Simulation summary

| Compound | Space group | Case | Method | Remark | Result |
|---|---|---|---|---|---|
| H_O (one H on an O site) in amorphous Ga-Sn-Zn oxide with Ga:Sn:Zn = 1:2:4 | - | site-averaged, EF at the CBM, relative to ½O2 and ½H2 | DD-PBE0 | a learned potential made the glass; not checked against measurements | formation energy (charge +1) 3.60 eV |
| hydroxylated wurtzite ZnO(10-10), with 3.0 terminal OH, 3.0 bridging OH and 3.0 H2O per nm² | - | C atom (in C2H3O2; bonded to 2 O and C) of reacted acetic acid (split into C2H3O2 (on Zn) and H (on O)), coverage 0.75 per nm² | PBEsol ΔSCF on r²SCAN+rVV10 geometries | other products may be lower; less sure, as electrons probably drifted into a level that the hole pulls down | core-level C 1s binding energy (from the vacuum level of the adsorbate-free surface, calibrated to one measured line) 293.02 eV |
| Ge(100)-(2×1) with every dimer capped by one OH and one H, the OH groups aligned on one side of the row | - | C atom (in C8H24N4Ta; bonded to 3 H and N; one of 8 alike) of the adsorbed product of the step O-H* + Ta(NMe2)5 → O-Ta(NMe2)4* + HNMe2, adsorbed at a surface density of 0.78 × 10¹⁴ per cm² | r²SCAN ΔSCF on r²SCAN+rVV10 geometries | not checked against measurements; the product may have lower forms | core-level C 1s binding-energy shift (relative to C bonded to 3 H and N in gaseous Ta(NMe2)5) -0.46 eV; initial-state part of the C 1s shift (relative to C bonded to 3 H and N in gaseous Ta(NMe2)5) 0.49 eV; final-state (screening) part of the C 1s shift (relative to C bonded to 3 H and N in gaseous Ta(NMe2)5) -0.95 eV |
| TaN | P-62m | He_i diffusion, along the fastest direction [001], He pressure of 1 bar, assuming a dilute solution and no compound formation | RPBE + harmonic transition-state theory on rescaled r²SCAN geometries and vibrations | not checked against measurements | log10 of the permeability in atoms/(m s) (100 °C) -54.8; log10 of the permeability in atoms/(m s) (400 °C) -23.4; log10 of the permeability in atoms/(m s) (800 °C) -8.8 |
| cubic Y2O3 | Ia-3 | Ti_i diffusion, path: the lowest for long-range travel, charge +2 | hybrid DFT (HSE06) | the supercell may bias an open shell's anisotropy; not checked against measurements | slope of the migration barrier with tensile biaxial strain in the (001) plane (minimum over orientations) -95 meV/%; slope of the migration barrier with tensile biaxial strain in the (001) plane (maximum over orientations) 19 meV/%; slope of the migration barrier with tensile strain under uniaxial stress along [110] (minimum over orientations) -98 meV/%; slope of the migration barrier with tensile strain under uniaxial stress along [110] (maximum over orientations) 71 meV/% |
| anatase TiO2 with 1 B for Ti and 1 interstitial H in 16 formula units | - | lowest arrangement found, stress-free, space group P1 | r²SCAN+rVV10 | not checked against measurements | mean bond length of Ti 1.942 Å; effective coordination number of Ti 5.9; mean bond length of B 1.377 Å; effective coordination number of B 3; mean bond length of H 0.996 Å; effective coordination number of H 1 |
| F⁻-mediated splitting of NbO(OH)2-ONbO(OH)2 (Nb2O5 model cluster) at its Nb–O bond under aqueous conditions | - | 3 extra explicit H2O, [etchant] = 1 M, incoming ligand coordinates to the metal first | LC-ωPBE-D3(BJ)/SMD//B3LYP-D4 | this method missed its lab check; rough, as its top isn't a saddle; the metal has fewer neighbors than in many solids, so may react far more easily than its film; the metal may hold too few waters; ωB97M-V's barriers on metals are below measured ones; forms with a further bridge, which can be much lower, were left out | Gibbs energy barrier at 25 °C (largest rise from the reactants or any minimum reached first) 40.0 kJ/mol; log10 of the Eyring rate per bond in s⁻¹ (25 °C, 1 mol/L of etchant) 5.8 |
| Ga-Zn-O in the amorphous phase (Ga:Zn at. ratio 5:1) | - | Ga atom (bonded to 4 O; 2.52 Å from the defect) at an O vacancy with one H 2.8 Å away (charge -1; as H on metal; the missing O was bonded to 3 Ga; the metals nearest to the vacant site are Ga at 1.5 Å, Ga at 1.6 Å, Ga at 2.3 Å, Ga at 2.9 Å and Ga at 3.1 Å) | DFT (r2SCAN) | not checked against measurements; a learned potential made the glass; metals trap two of the electrons; without the cell's charged background, about 0.2 eV higher per unit of positive charge; with the core hole its sign may differ | initial-state Ga 1s binding-energy shift (relative to its element's mean in the defect-free film) -0.34 eV; initial-state Ga 1s binding-energy shift (relative to the same atom without the defect) -0.37 eV |
| a free-standing (210) film of 4 cation layers cut from brookite (Pbca) TiO2 | - | indexed on a 9.2 × 5.4 × 5.1 Å cell, with 4 HF taken up on each face per 73 Å² cell | r²SCAN on r²SCAN+rVV10 geometries | not checked against measurements; these methods wrongly put other TiO2 phases below rutile | energy relative to the bulk rutile (P42/mnm) phase and free HF at 0 K -171.9 meV per cation; energy of the crystal that it was cut from relative to the bulk rutile (P42/mnm) phase -28.7 meV per cation |
| Ga-Zn-O in the amorphous phase (Ga:Zn at. ratio 1:1) | - | O atom (bonded to 1 Ga and 2 Zn at 1.81 to 1.95 Å), pristine structure from quench run 4 | LAK on r²SCAN geometries | such values missed their lab check; a learned potential made the glass | quadrupole coupling C_Q of ¹⁷O 4.54 MHz |
| orthorhombic (Pca2_1) HfO2(001) ferroelectric capacitor with Mo(110) electrodes at zero bias | - | 8 cation planes thick, bcc Mo strained to fit the film, abrupt single-domain model, polarization counted from cubic fluorite, with 1/2 O added and 1/2 H added for each outermost cation at its top interface | TASK on r²SCAN+rVV10 geometries | not checked against measurements; such voltages were far off in lab checks, mostly with the wrong sign | built-in voltage (top electron barrier minus bottom, at zero displacement field) -0.26 V |
| amorphous In-Ga-Zn-O (In:Ga:Zn = 1:3:6) | - | O atom (bonded to 1 In, 1 Ga and 1 Zn; 3.79 Å from the defect) at an O vacancy holding two H (charge +2; as one H on metal and a hydroxyl; the missing O was bonded to 2 Ga and 1 Zn; nearest metals Ga at 1.8 Å, Ga at 1.9 Å, Zn at 2.6 Å, Zn at 3.2 Å and Ga at 3.4 Å) | DFT (r2SCAN) | not checked against measurements; a learned potential made the glass; without the cell's charged background, about 0.2 eV higher per unit of positive charge; with the core hole its sign may differ | initial-state O 1s binding-energy shift (relative to its element's mean in the defect-free film) -0.24 eV; initial-state O 1s binding-energy shift (relative to the same atom without the defect) 0.07 eV |
| InP | F-43m | interstitial Li at the P-core 90° Lomer dislocation, Burgers vector 1/2⟨110⟩, line along ⟨110⟩, glide plane (001), core structure: 5/7 ring, one defect per 16.7 Å of line | DFT (r2SCAN) | this method missed its lab check in Si; may be much too strong, as the cell's other dislocations add to the shear; only the best place tried, as it's hardly bound or is repelled; includes the potential of a charged line, which depends on the cell; the crystal between the cell's cores is strongly sheared | binding energy to the dislocation (positive if they attract, charge +1) -0.02 eV |
| Nb_3 on clean GaN(10-10) | - | most stable configuration found, no reaction with the surface | DFT-PBEsol | the same calculation in r2SCAN+rVV10 missed its lab check; the intact adatom is only metastable; rests on an intact structure that is metastable against reacting with the surface; the flat form isn't level | energy to detach one atom as an isolated adatom 1.12 eV |
| pristine β-Ga2O3(010) | - | C atom (bonded to 3 H and N; one of 4 alike) of intact adsorbed SiMe2(NMe2)2, adsorbed at a surface density of 0.73 × 10¹⁴ per cm² | HSE06 ΔSCF on r²SCAN+rVV10 geometries | not checked against measurements; the surface is metastable, as it has a lower form; at best metastable, as a reacted form is lower | core-level C 1s binding-energy shift (relative to C bonded to 3 H and N in gaseous SiMe2(NMe2)2) 1.05 eV |
| gaseous FeBr(CO)2 | - | name: bromodicarbonyliron | G0W0@ωB97X-D3(BJ)//ωB97X-D3(BJ) | not checked against measurements; a ground state's spin is unsure | binding energy of occupied level 13 (counted from the highest, with levels of like energy grouped) 15.7 eV; binding energy of occupied level 14 (counted from the highest, with levels of like energy grouped) 16.0 eV; binding energy of occupied level 15 (counted from the highest, with levels of like energy grouped) 16.6 eV; binding energy of occupied level 16 (counted from the highest, with levels of like energy grouped) 17.0 eV; binding energy of occupied level 17 (counted from the highest, with levels of like energy grouped) 17.1 eV; binding energy of occupied level 18 (counted from the highest, with levels of like energy grouped) 20.0 eV |
| SiBrN(CH3)2* → SiN(CH3)2* + Br* on Si-terminated ZrSi2(021) (c < a < b) | - | - | harmonic transition-state theory on RPBE//rev-vdW-DF2 | the barrier may be too low, as DFT didn't follow the whole path | log10 of the forward rate constant in s⁻¹ (200 °C) 10.9; log10 of the forward rate constant in s⁻¹ (300 °C) 11.2; log10 of the forward rate constant in s⁻¹ (400 °C) 11.4; log10 of the backward rate constant in s⁻¹ (300 °C, per site at unit coverages) 3.1 |
| aqueous-phase oxidation of SiH2(SiH3)-SiH3 (a model cluster for silicon) by HO2⁻ at the Si-Si bond | - | oxidation via a stepwise pathway, no additional explicit solvent water, etchant at 1 M | r²SCAN-D4/SMD//B3LYP-D4 | this method missed its lab check; the change with temperature is unreliable; with so few waters the barrier may be far off | log10 of the Eyring rate per bond in s⁻¹ (80 °C, 1 mol/L of etchant) 7.6 |
| reaction Ti(C6H6)2* → Ti(cyclo[CCHCHCHCHCH])(C6H6)* + H* on Si-terminated C54-TiSi2(111) precovered with 13.2 H per nm² | - | surface cell area 1.82 nm² | RPBE//rev-vdW-DF2 | the surface itself rearranges; the layer rearranges into a lower form than its reference; the layer has a lower arrangement that the search missed; counts from the reactant's rearranged layer; the search may have missed a lower arrangement of the layer; may include a further rebuilding of the surface; the reactant is unbound in this method, so this means little | activation barrier from the adsorbed reactant 1.30 eV |
| Aurivillius-phase Ta2Bi2SrO9 | Cmc21 | Al substituting for Sr (AlSr), atoms exchanged with reservoirs of the pure elements | r²SCAN with HSE06 band edges | not checked against measurements | formation energy with Fermi level in mid gap 1.85 eV; most stable charge with Fermi level in mid gap 1 e |
| bare AlN(10-10) | - | ordered monolayer of the phosphonic acid C11H25O3P (R-PO(OH)2 → RPO3H* + H*, R = undecyl, H* on a surface anion), 4.32 molecules per nm², 2 per cell | rev-vdW-DF2 | not checked against measurements; protons moved, so the layer isn't quite the equation's product; the molecules pull a cation off the surface, and may etch it | reaction energy per molecule (from the uncoated surface and the gas, negative if favourable) -6.42 eV; reaction energy per area (from the uncoated surface and the gas, negative if favourable) -27.7 eV/nm² |
| amorphous SiO2 with 4.1 OH per nm² | - | etch step (*O)2SiF(OH) + HF(g) + NH3(g) → (*O)2SiF2 + H2O(g) + NH3(g) (HF replacing OH, with NH3 as the proton's relay), at a site where one Si atom starts bonded to F at 1.59, O at 1.59, O at 1.61, O at 1.63 Å, 1.45 nm² cell | ωB97M-V//r²SCAN+rVV10 with a CCSD(T) cluster correction | not checked against measurements; a proton is already shared or passed in the adsorbed state; one patch of a glass that a learned potential made; one site of one small amorphous model; the reference surface relaxed to a lower form; the surface is metastable, as it has a lower form | co-adsorption energy of both molecules before reaction (negative if bound) -1.38 eV |
| Ru(chd)(CO)3 adsorbed on Ru(10-15) | - | chd: 1,3-cyclohexadiene | RPBE//rev-vdW-DF2 | the same calculation in rev-vdW-DF2 missed its lab check; some starts fell apart, so it may be short-lived | adsorption energy (negative if bound) -1.91 eV; formation energy (against Ru(s), CH4(g), H2O(g) and H2(g)) 11.08 eV |
| W(110) (clean surface) | - | O atom (bonded to C and Si) of intact adsorbed Si(OEt)4, adsorbed at a surface density of 0.88 × 10¹⁴ per cm² | r²SCAN ΔSCF on r²SCAN+rVV10 geometries | not checked against measurements; partly dissociated, with a bond stretched by over 18%; at best metastable, as a reacted form is lower; the hole is probably overscreened in this small cell | core-level O 1s binding-energy shift (relative to O bonded to C and Si in gaseous Si(OEt)4, after adding the adsorbate-free surface's work function) -0.37 eV; final-state (screening) part of the O 1s shift (relative to O bonded to C and Si in gaseous Si(OEt)4, after adding the adsorbate-free surface's work function) -1.94 eV |
| gaseous Si(O)MeF | - | name: fluoro(methyl)oxosilicon | G0W0@ωB97X-D3(BJ)//ωB97X-D3(BJ) | not checked against measurements | binding energy of occupied level 9 (counted from the highest, with levels of like energy grouped) 24.2 eV; binding energy of occupied level 10 (counted from the highest, with levels of like energy grouped) 28.8 eV; binding energy of occupied level 11 (counted from the highest, with levels of like energy grouped) 38.2 eV |
| bond-breaking step CH3OH* → CH2OH* + hydrogen adatom on molybdenum (110) with a preadsorbed N(CH3)2 density of 4.5 nm⁻² | - | surface cell area 1.12 nm² | rev-vdW-DF2 | not checked against measurements; the layer rearranges into a higher form than its reference, and a lower one may exist | reaction energy (each species adsorbed separately) -0.44 eV |
| unpassivated a-Al2O3 | - | one impact of a neutral 25 eV Ar atom, normal incidence, impact parameters 0.79 Å to O (0.6 Å deep) and 0.88 Å to Al (1.2 Å deep), slab at 0 K, depth measured from the topmost host atom, positive inward | r²SCAN molecular dynamics | one trajectory, not a mean; a learned potential made the glass | kinetic energy of the projectile (at 1.2 fs) 25.02 eV; kinetic energy of the projectile (at 7.1 fs) 24.86 eV; kinetic energy of the projectile (at 13.1 fs) 23.38 eV; kinetic energy of the projectile (at 19.5 fs) 16.38 eV; kinetic energy of the projectile (at 27.5 fs) 4.54 eV; kinetic energy of the projectile (at 31 fs) 1.76 eV |
| reaction AlH(CH3)2* → Al(CH3)2* + H* on Al-terminated γ-TiAl(110) precovered with 17.5 F per nm² | - | surface cell area 1.37 nm² | RPBE//rev-vdW-DF2 | the layer has a lower arrangement that the search missed; the barrier may be too high, as the path starts above the reactants' lowest state; the surface itself rearranges; the layer rearranges into a higher form than its reference, and a lower one may exist; the search may have missed a lower arrangement of the layer; may include a further rebuilding of the surface; any barrier to entering the layer is left out | energy of the transition state relative to the gas-phase reactant 0.91 eV |
| am-InGaZnO4 with a surface OH concentration of 6.9 per nm² | - | surface Ga atom (bonded to 3 O, and to N of the adsorbate; 0.9 Å below the adsorbate-free surface's top heavy atom) beside reacted Hf(NEtMe)4 (turned into C12H33HfN4 (with H from the slab, on Ga and O)), adsorbed at a surface density of 0.43 × 10¹⁴ per cm² | r²SCAN ΔSCF on r²SCAN+rVV10 geometries | its lab check passed, but had no case like this; one small patch, and a learned potential made the glass; the surface is metastable, as it has a lower form; its calibration, in a metal, may not carry over; other products may be lower | core-level Ga 2p3/2 binding energy (from the vacuum level of the adsorbate-free surface, calibrated to one measured line) 1121.92 eV |
| MgZnO2 (Pmc21) with Sb on 12.5% of the Mg sites (2.6×10²¹ cm⁻³) | - | ordered alloy, periodic array of neutral dopants, at the undoped r2SCAN lattice, site symmetry m, no spin-orbit coupling | TASK on r²SCAN geometries | not checked against measurements; the host is distorted throughout the cell; another form is close in energy, and other methods may prefer it | calculated mean energy of the minority-spin impurity band in the gap (above the valence band edge) 0.80 eV; calculated bottom of the minority-spin impurity band in the gap (above the valence band edge) 0.57 eV; calculated top of the minority-spin impurity band in the gap (above the valence band edge) 0.89 eV; filling of the minority-spin impurity band in the gap 100 %; share on Sb of the minority-spin impurity band in the gap 24 %; share on Sb's neighbors of the minority-spin impurity band in the gap 58 % |
| Ag on N's site in free-standing monolayer h-BN | - | - | r²SCAN+rVV10+SOC | such values missed their lab check | transition level above valence band (+2/+1) -1.15 eV; transition level relative to the vacuum level (+2/+1) -7.19 eV; transition level above valence band (+1/0) 1.02 eV; transition level relative to the vacuum level (+1/0) -5.02 eV; transition level above valence band (0/-1) 4.56 eV; transition level relative to the vacuum level (0/-1) -1.48 eV |
| zinc blende AlAs | F-43m | vanadium substituting for Al, net magnetization 2 μB (q = 0), 3 μB (q = -1) | hybrid DFT (HSE06) | such barriers missed their lab check, and real ones can be far lower | Marcus capture barrier (electron capture at charge 0) 0.06 eV |